Simulation summary

Fe2CoPt2Ni (P4mm) by DFT (LDA) → mean density of states in a window of roughly ±0.2 eV centred on E_F 1.106 states/eV per atom, spin polarization near the Fermi level -66.65 %, largest on-site spin moment 2.836 μ_B
triclinic MnC18N5H16O4 (P-1), +3% axial strain in the [001] direction by rVV10 (remark: doubtful) → hole effective mass m_h* harmonically averaged over directions 1.358 m_e
monoclinic AgAuPt7Pd2 (Cm) by DFT-r2SCAN → cell parameter a 14.40 Å, cell parameter along the b axis 3.913 Å, lattice parameter c 6.274 Å, mass density 18.25 g/cm^3, mean nearest-neighbour (NN) spacing 2.757 Å, conventional unit cell angle β 104.2 deg
orthorhombic Au2Ta (Immm) by DFT-r2SCAN → mean density of states in a window of roughly ±0.2 eV centred on E_F 0.365 states/eV per atom, Fermi velocity averaged over the Fermi surface 5.078 10⁵ m/s
hexagonal Ga6Al2Sc (P6/mmm) by DFT-PBEsol → mean density of states in a window of roughly ±0.2 eV centred on E_F 0.440 states/eV per atom
orthorhombic Ir2Ti (Pnma) by PET-MAD-S 1.6 (machine-learned potential) → ΔE_f -0.83 eV/atom
ScHfTaO6 (P-31c), -2.25% biaxial strain in the (0001) plane by DFT-HSE06 → calculated E_gap 5.29 eV
trigonal Cu2Pd3Mg (P-3m1) by AM05 → mean density of states in a window of roughly ±0.2 eV centred on E_F 0.221 states/eV per atom
cubic IrFe3Sc11 (Fm-3m) by DFT-PBE → average volume per atom 19.3 Å³/atom
monoclinic ordered GaP0.6As0.4 (C2), shear strain of +2.25% between the [010] and [001] directions by M05-2X → calculated lowest direct band-gap energy E_dir 4.471 eV; vs expt.: GaP0.6As0.4 (alloy, F-43m): smallest direct gap 2.16 eV (polycrystal, 1e+17 carriers per cm³, 300 K, electroreflectance)
SnPbMg2Se2Te2 (P3m1), -1% biaxial strain in the (0001) plane by DFT-HSE06 → onset energy of strong light absorption (abs. coeff. 10/μm) 2.657 eV, optical reflectivity at a wavelength of 589 nm 27.47 %, index of refraction at 589 nm 3.202, imaginary refractive index (589 nm) 0.037, index of refraction at 193 nm 1.524, imaginary refractive index (193 nm) 1.657
monoclinic In2Al6As6BiSb (Cm), shear strain of +3% between the [100] and [010] directions by DFT-HSE06 → calculated E_gap 0.73 eV
Ca3Sc2O7 (I4/mmm) by SCAN+rVV10 → average volume per atom 13.5 Å³/atom
C10H6Cl2N2S2 (P-1), at 1 GPa by HSE06+D3 → calculated lowest direct band-gap energy E_dir 3.384 eV
orthorhombic Al4Rh5Ti3 (Pmm2) by DFT-PBEsol → mass density 7.435 g/cm^3, mean nearest-neighbour (NN) spacing 2.573 Å, cell parameter a 2.987 Å, cell parameter along the b axis 4.216 Å, lattice parameter c 13.58 Å, average Rh-site bond length (first coordination sphere) 2.742 Å
Pd3Pt2Ni3 (R3m) by MACE-MPA-0 (machine-learned potential) → average volume per atom 14.0 Å³/atom
trigonal Zn2TlRbP2 (P-3m1) by DFT-HSE06 → average volume per atom 25.3 Å³/atom
orthorhombic InB6N4As3 (Imm2), (010) in-plane biaxial strain of -2.4% by TPSS → mean density of states in a window of roughly ±0.4 eV centred on E_F 0.066 states/eV per atom
tetragonal Co9CrV2 (P4/mmm) by DFT-PBEsol → average volume per atom 10.3 Å³/atom
trigonal Sn6Cu3Ag2Pd (P3m1), -1% axial strain in the [0001] direction by DFT-PBEsol → average volume per atom 19.8 Å³/atom
monoclinic InZnSiN3 (Cc) by DFT-HSE06 → calculated lowest direct band-gap energy E_dir 3.275 eV, hole effective mass m_h* harmonically averaged over directions 0.768 m_e
orthorhombic B4BiAsSb2 (Amm2), (001) in-plane biaxial strain of +1.6% by DFT-HSE06 → cell parameter a 3.719 Å, cell parameter along the b axis 7.445 Å, lattice parameter c 10.25 Å, mass density 6.678 g/cm^3, mean nearest-neighbour (NN) spacing 2.192 Å, minimum first-shell distance around As 2.129 Å
monoclinic Au2Sc3Si4 (C2/m) by DFT-PBEsol → mean density of states in a window of roughly ±0.2 eV centred on E_F 0.411 states/eV per atom
MgPd5 (R32) by EAM (force field) → average volume per atom 15.6 Å³/atom
monoclinic BiNbO4 (bismuth niobate) (C2/c), (010) in-plane biaxial strain of +0.75% by DFT-PBEsol → strain energy per atom 1.200 meV/atom, half-trace of the in-plane stress tensor (compression negative) 2.122 GPa
monoclinic Fe2PdCo2 (C2/m) by DFT-r2SCAN (remark: doubtful: it includes the strain energy of another functional's geometry) → ΔE_f -0.07 eV/atom
rhombohedral ordered Mg0.25Hg0.5Zn0.25Te (R3m) by PET-MAD-S 1.6 (machine-learned potential) → ΔE_f -0.32 eV/atom
rhombohedral YCaSe2 (R-3m) by WC → mean density of states in a window of roughly ±0.2 eV centred on E_F 0.358 states/eV per atom, Fermi velocity averaged over the Fermi surface 6.422 10⁵ m/s
PbH3Br (Cmc21), at 2.5 GPa by rev-vdW-DF2 (remark: doubtful) → hole effective mass m_h* harmonically averaged over directions 0.865 m_e
tetragonal HgPb2SSe2 (I4mm) by DFT-r2SCAN → average volume per atom 26.8 Å³/atom
tetragonal In4SbSe3 (I4/mmm), under biaxial strain of +1% in the (001) plane, other dimensions fixed by PET-OMAD-S (machine-learned potential) → strain energy per atom 1.989 meV/atom, half-trace of the in-plane stress tensor (compression negative) 1.223 GPa
LaIrSbO6 (P312), -3% biaxial strain in the (0001) plane by vdW-DF2 → net spin moment 0.11 μB/atom